DFT results

Calculations on V5FeIr4 (space group P4/mmm) with r2SCAN+SOC yield a μ_orb of Fe (spins ∥ c) of 0.040 μB and an orbital moment μL of Fe for spins parallel to the a axis of 0.037 μB.